[DFT (PBEsol)] CsIF [I4/mmm]: computed direct gap Eg,dir = 1.984 eV